With GGA-PBEsol, we obtain for LiAsO3 (R-3c) (+0.5% biaxial strain in the (0001) plane) an E_strain of 0.090 meV per atom and a mean in-plane normal stress in the tension-positive convention of 0.723 GPa.
Calculations on PtNi2Cu4 (R3m) (+1% uniaxial strain along [0001]) with EAM (force field) yield an E_strain of 0.787 meV per atom and a σ (uniaxial, tension positive) of 2.109 GPa.
With PET-OMAD-S (machine-learned potential), we obtain for rhombohedral CdZn4SSe4 (R3m) (+1.5% uniaxial strain along [0001], other dimensions held) an E_strain of 1.823 meV per atom and a σ (uniaxial, tension positive) of 1.694 GPa.
With GGA-PBEsol, we obtain for tetragonal Ba2ZrSnO6 (P4/mmm) (-1.2% biaxial strain in the (110) plane) an E_strain of 4.800 meV per atom and a mean in-plane normal stress in the tension-positive convention of -4.297 GPa.
Calculations on ZrCl4 (P2/c) (-3% uniaxial strain along [100]) with PBE+D3(BJ) yield an E_strain of 1.276 meV per atom and a σ (uniaxial, tension positive) of -0.400 GPa.
Calculations on a two-dimensional structure of Sn2SSe (-1.2% uniaxial strain along a shortest lattice vector) with rev-vdW-DF2 yield an E_strain of 0.722 meV per atom and an in-plane uniaxial stress (+ tensile, − compressive) of -0.412 N/m.
Calculations on rhombohedral Bi3Se4 (R-3m) (-0.8% uniaxial strain along [1-100]) with r2SCAN+rVV10 (remark: doubtful) yield an E_strain of -0.120 meV per atom.
With GGA-PBEsol, we obtain for tetragonal TaP (I41md) (-4.5% uniaxial strain along [100]) an E_strain of 27.67 meV per atom and a σ (uniaxial, tension positive) of -12.95 GPa.
With DFT-LDA, we obtain for monoclinic ZrPtS2Se2 (C2/m) (-1% biaxial strain in the (100) plane) an E_strain of 1.556 meV per atom and a mean in-plane normal stress in the tension-positive convention of -1.207 GPa.
With GGA-PBE, we obtain for trigonal LaLuY2O6 (P3m1) (-2.25% biaxial strain in the (0001) plane) an E_strain of 12.13 meV per atom and a mean in-plane normal stress in the tension-positive convention of -6.230 GPa.
Calculations on NiAs-type NiSb (-2% uniaxial strain along [0001]) with MACE-MPA-0 (machine-learned potential) yield an E_strain of 3.547 meV per atom and a σ (uniaxial, tension positive) of -3.279 GPa.
With GGA-PBE, we obtain for orthorhombic InGaAlSb3 (Imm2) (+4.5% shear strain between [010] and [100]) an E_strain of 3.548 meV per atom and a τ of 0.796 GPa.
With r2SCAN+rVV10, we obtain for tetragonal PtBi2 (I4/mmm) (+2% biaxial strain in the (001) plane) (remark: doubtful) an E_strain of 5.369 meV per atom.
Calculations on monoclinic In3GaAl2Sb6 (Cm) (+2.4% uniaxial strain along [100]) with DFT-LDA yield an E_strain of 4.379 meV per atom and a σ (uniaxial, tension positive) of 1.817 GPa.
Calculations on monoclinic GeSi5N8 (Pm) (+1% uniaxial strain along [010]) with GFN1-xTB (tight binding) yield an E_strain of 1.110 meV per atom and a σ (uniaxial, tension positive) of 3.068 GPa.
Calculations on orthorhombic WP2 (-2% uniaxial strain along [010]) with PET-MAD-S 1.6 (machine-learned potential) yield an E_strain of 6.527 meV per atom and a σ (uniaxial, tension positive) of -7.085 GPa.
Calculations on Si4Ge3Sn (Pm) (-1% biaxial strain in the (001) plane) with GGA-PBEsol yield an E_strain of 2.434 meV per atom and a mean in-plane normal stress in the tension-positive convention of -1.661 GPa.
With MACE-MPA-0 (machine-learned potential), we obtain for tetragonal Cu2SiO4 (I41/amd) (+1.5% uniaxial strain along [001], other dimensions held) (remark: doubtful: it relaxed to a cell whose proportions differ from the given one's by over 8%) an E_strain of 0.410 meV per atom and a σ (uniaxial, tension positive) of 0.730 GPa.
With GGA-PBEsol, we obtain for tetragonal Fe3Ni2 (P4/mmm) (-2% biaxial strain in the (001) plane) (remark: doubtful) an E_strain of 9.192 meV per atom.
Calculations on monoclinic HfO2 (P21/c) (+1.5% biaxial strain in the (001) plane) with PET-MAD-S 1.6+D3(BJ) (machine-learned potential) yield an E_strain of 6.636 meV per atom and a mean in-plane normal stress in the tension-positive convention of 6.172 GPa.
With PET-OMat-S+D3(BJ) (machine-learned potential), we obtain for InGa3Se4 (P3m1) (+2% biaxial strain in the (0001) plane) an E_strain of 6.312 meV per atom and a mean in-plane normal stress in the tension-positive convention of 1.877 GPa.
Calculations on monoclinic Sn2GeSi5 (Cm) (+0.8% uniaxial strain along [001]) with GFN1-xTB (tight binding) yield an E_strain of 0.298 meV per atom and a σ (uniaxial, tension positive) of 0.499 GPa.
With SevenNet-0+D3(BJ) (machine-learned potential), we obtain for monoclinic GaAlO3 (Cm) (-1% biaxial strain in the (001) plane) an E_strain of 2.040 meV per atom and a mean in-plane normal stress in the tension-positive convention of -3.258 GPa.
Calculations on orthorhombic SnSi3 (Fmm2) (-1.5% biaxial strain in the (010) plane) with GGA-PBEsol yield an E_strain of 4.713 meV per atom and a mean in-plane normal stress in the tension-positive convention of -2.026 GPa.